Q: What does r²SCAN+rVV10 give for MoO2Cl2 adsorbed on a full inhibitor layer of 1-octanethiol (bound by OctSH → C8H17S* + ½ H2; 5.6 per nm²), less one molecule per cell, on clean TiN(100) (1.78 nm² periodic slab model) (remark: the adsorbed precursor has a lower state, perhaps behind a barrier; the reference layer relaxed to a lower form)?
A: The shortest distance from the molecule's Mo to an inhibitor's H is 3.10 Å, the height of the precursor's Mo above the undisturbed layer's top heavy atom is 1.3 Å and the net Bader charge of the adsorbed molecule is -0.19 e.

Q: What does optB88-vdW//r²SCAN+rVV10 give for the reaction Si-H* + Ru(tmm)(CO)3 → Si-Ru(CO)3(tmm·H)* (Ru(tmm)(CO)3 = tricarbonyl(trimethylenemethane)ruthenium) on 4H-SiC(0001) slab with every top-layer silicon atom terminated by one hydrogen atom (0.98 nm² periodic slab model) (remark: r2SCAN+rVV10 missed its lab check on barriers; on the hexagonally stacked one of this polytype's two terraces)?
A: The activation barrier (from the adsorbed state) is 2.08 eV and the transition-state energy (relative to the separated reactants) is 1.62 eV.

Q: What does transition-state theory on r²SCAN+rVV10 give for H2 adsorbed on a full inhibitor layer of acetic acid (bound by AcOH → C2H3O2* + ½ H2; 5.2 per nm²) on bare TaN(100) (cubic, distorted) (in-plane cell area 1.54 nm², pressure of the gas 10 Pa) (remark: this method missed its lab check on layers' densities and losses; the ideal slab's distortion is peculiar to this cell)?
A: The log10 of the equilibrium fractional coverage by the intact molecule, ignoring reactions (250 °C) is -8.8.

Task: estimate the transition-state theory on rev-vdW-DF2//r²SCAN+rVV10 result for the reaction O-H* + MoO2Cl2 → O-MoO2Cl* + HCl at a full inhibitor layer of aniline (bound by aniline + NH2* → C6H6N* + NH3; 3.8 per nm²), less one molecule per cell, on aminated monoclinic HfO2(001), with 3.8 bridging NH2 and 3.8 bridging OH per nm² (1.06 nm² cell, gas at 10 Pa) (remark: not checked against measurements; from a constrained structure, not a true saddle; the slab has a lower form; the true top may be higher; with estimated vibrations).
Answer: log10 of the rate constant of the reaction from the adsorbed state in s⁻¹ (400 °C) 4.1

Q: What does transition-state theory on optB88-vdW//r²SCAN+rVV10 give for the reaction MoO2Cl2 → MoO2Cl* + Cl* on W(110), with half a layer of O in threefold hollows (2×1) (1.13 nm² cell, gas at 10 Pa) (remark: r2SCAN+rVV10 missed its lab check on sticking probabilities; a bond of the adsorbed molecule is much longer than in the gas; a lower path may exist; a structure isn't fully relaxed; other bonds change too; the product can fall back, so it assumes a further step that takes 1 s)?
A: The log10 of the net rate per site in s⁻¹, ignoring competing reactions (150 °C) is 4.0, the log10 of the net rate per site in s⁻¹, ignoring competing reactions (250 °C) is 3.6, the log10 of the net rate per site in s⁻¹, ignoring competing reactions (350 °C) is 3.1 and the log10 of the net rate per site in s⁻¹, ignoring competing reactions (450 °C) is 1.8.

Task: estimate the transition-state theory on rev-vdW-DF2//r²SCAN+rVV10 result for the reaction O-H* + HfCl4 → O-HfCl3* + HCl at a full inhibitor layer of phenylphosphonic acid (bound by PhPO3H2 + OH* → PC6H6O3* + H2O; 3.4 per nm²), less one molecule per cell, on amorphous SiO₂ with 4.1 OH per 100 Å² of surface (in-plane cell area 1.45 nm², pressure of the gas 10 Pa) (remark: not checked against measurements; one patch of a glass that a learned potential made; the slab has a lower form; with estimated vibrations).
Answer: log10 of the rate constant of the reaction from the adsorbed state in s⁻¹ (250 °C) -2.6

Q: What does transition-state theory on optB88-vdW//r²SCAN+rVV10 give for H2 adsorbed on a full inhibitor layer of 2,2,6,6-tetramethyl-3,5-heptanedione (enol) (bound by Hthd → C11H19O2* + ½ H2; 1.9 per nm²) on bare (0001) face of ruthenium (in-plane cell area 1.57 nm², pressure of the gas 10 Pa) (remark: r2SCAN+rVV10 missed its lab check on layers' densities and losses)?
A: The log10 of the equilibrium fractional coverage by the intact molecule, ignoring reactions (250 °C) is -6.7.

Q: What does r²SCAN+rVV10 give for the reaction C5H13O2Si* + H* → C3H8 + C2H6O2Si* at a full inhibitor layer of trimethoxy(propyl)silane (bound by Si(nPr)(OMe)3 + H* → SiC5H13O2* + CH4O; 2.0 per nm²) on a-WO₃ surface (4.1 OH nm⁻²) representing the native oxide of tungsten (1.46 nm² periodic slab model) (remark: this method missed its lab check on layers' densities and losses; a higher saddle may lie on the way; a lower path may exist; one patch of a glass that a learned potential made)?
A: The activation barrier is 2.12 eV.

Task: estimate the transition-state theory on rev-vdW-DF2//r²SCAN+rVV10 result for (ethylcyclopentadienyl)(pyrrolyl)ruthenium adsorbed on a full inhibitor layer of butanethiol (bound by BuSH → C4H9S* + ½ H2; 6.1 per nm²) on bare (111) face of copper (in-plane cell area 1.48 nm², pressure of the gas 10 Pa) (remark: not checked against measurements; with estimated vibrations).
Answer: log10 of the equilibrium fractional coverage by the intact molecule, ignoring reactions (250 °C) -11.3

Q: What does r²SCAN+rVV10 give for Si3H8 adsorbed on buckled-dimer p(2×2) phase of the clean (100) face of germanium (1.28 nm² periodic slab model)?
A: The molecular adsorption energy (negative if bound) is -0.78 eV.

Task: estimate the r²SCAN+rVV10 result for bis(ethylcyclopentadienyl)ruthenium adsorbed on a full inhibitor layer of aniline (bound by aniline → C6H6N* + ½ H2; 3.9 per nm²) on Mo(110)-(2×1)-O (0.5 ML, threefold hollow sites) (1.82 nm² periodic slab model) (remark: not checked against measurements).
Answer: molecular adsorption energy (negative if bound) -0.71 eV

Task: estimate the transition-state theory on rev-vdW-DF2//r²SCAN+rVV10 result for the reaction O-H* + Hf(NMe2)4 → O-Hf(NMe2)3* + HNMe2 (Hf(NMe2)4 = tetrakis(dimethylamido)hafnium) at a full inhibitor layer of aniline (bound by aniline + OH* → C6H6N* + H2O; 3.3 per nm²) on hydroxylated (0001) face of hexagonal La₂O₃ at an areal OH density of 10.0 nm⁻² (in-plane cell area 1.20 nm², pressure of the gas 10 Pa) (remark: not checked against measurements; a higher saddle may lie on the way; a product has no bond to the surface, and might desorb; a surface atom is drawn up, over an unknown barrier; an unconfirmed saddle; the separated products may be too high; the slab has a lower form; the surface has many forms, and lower ones may exist; with estimated vibrations).
Answer: log10 of the net rate per site in s⁻¹, ignoring competing reactions (150 °C) -26.3, log10 of the net rate per site in s⁻¹, ignoring competing reactions (250 °C) -22.8 and log10 of the net rate per site in s⁻¹, ignoring competing reactions (350 °C) -20.4

Task: estimate the r²SCAN+rVV10 result for the reaction [C2H3O2]* + MoO2Cl2 → Cl* + [C2H3O2]MoO2Cl* at a full inhibitor layer of acetic acid (bound by AcOH + OH* → C2H3O2* + H2O; 4.1 per nm²) on amorphous MoO₃ with 4.1 × 10¹⁴ OH/cm² (model of Mo native oxide) (1.46 nm² periodic slab model) (remark: not checked against measurements; a structure isn't fully relaxed; from a constrained structure, not a true saddle; one patch of a glass that a learned potential made; the reference layer relaxed to a lower form).
Answer: transition-state energy (relative to the separated reactants) -0.10 eV and activation barrier (from the adsorbed state) 0.68 eV

Q: What does optB88-vdW//r²SCAN+rVV10 give for MoCl5 adsorbed on a full inhibitor layer of (dimethylamino)trimethylsilane (bound by SiMe3(NMe2) + H* → SiC3H9* + C2H7N; 3.4 per nm²) on Si(100)-2×1 fully covered by H–Si–Si–OH dimers with the same orientation along the row (1.18 nm² periodic slab model) (remark: not checked against measurements)?
A: The molecular adsorption energy (negative if bound) is -0.81 eV.

Task: estimate the transition-state theory on r²SCAN+rVV10 result for the reaction [C4H10O3P]H* + Ru(EtCp)2 → [C4H10O3P]Ru(EtCp)* + EtCpH (Ru(EtCp)2 = bis(ethylcyclopentadienyl)ruthenium) at a full inhibitor layer of butylphosphonic acid (bound by BuPO3H2 + OH* → PC4H10O3* + H2O; 4.5 per nm²) on hydroxylated m-ZrO₂(1̄11) with 4.5 bridging OH/nm² (in-plane cell area 1.33 nm², pressure of the gas 10 Pa) (remark: not checked against measurements; the reference layer relaxed to a lower form; with estimated vibrations).
Answer: log10 of the rate constant of desorption of the gaseous product in s⁻¹ (250 °C) 9.6

Q: What does transition-state theory on rev-vdW-DF2//r²SCAN+rVV10 give for bis(ethylcyclopentadienyl)ruthenium adsorbed on a full inhibitor layer of aniline (bound by aniline → C6H6N* + H*; 2.7 per nm²) on Al₂O₃ (amorphous, bare surface) (in-plane cell area 1.11 nm², pressure of the gas 10 Pa) (remark: not checked against measurements; one patch of a glass that a learned potential made; with estimated vibrations)?
A: The log10 of the equilibrium fractional coverage by the intact molecule, ignoring reactions (250 °C) is -3.8.

Q: What does HSE06-D3(BJ)//r²SCAN+rVV10 give for the reaction [C4H10O3Si]H* + MoCl5 → [C4H10O3Si]MoCl4* + HCl at a full inhibitor layer of butyltrihydroxysilane (bound by Si(nBu)(OH)3 + NH2* → SiC4H11O3* + NH3; 3.4 per nm²) on amorphous Si₃N₄ with 4.3 NH₂ and 4.3 NH per 100 Å² of surface (1.16 nm² periodic slab model) (remark: not checked against measurements; from a constrained structure, not a true saddle; its edge-sharing tetrahedra may be unusually reactive; one patch of a glass that a learned potential made; the slab has a lower form)?
A: The transition-state energy (relative to the separated reactants) is 0.35 eV.